Simulation summary

DFT-r2SCAN predicts that skutterudite Ir₂Sn₃Te₃ (0001) has a γ_surf of 0.95 J m-2.

DFT-r2SCAN gives the (110) surface of Zn4O3S in I-42m a γ_surf of 0.83 J m-2.